Computed values

crystal & symmetry & system & theory & remark & result \\
\hline
AuCuF$_{5}$ & P$\bar{1}$ & (011)-oriented surface, terminated by F over F and CuAuF, from the bulk band edges & HSE06 & - & ionization energy 9.5 eV \\
BiYO$_{3}$ & R3c & substitutional Fe impurity at the Y site & r2SCAN with HSE06 band edges & further charges may be stable & unpaired electrons (charge +2) 3; unpaired electrons (charge 0) 5; unpaired electrons (charge -1) 4; unpaired electrons (charge -3) 4 \\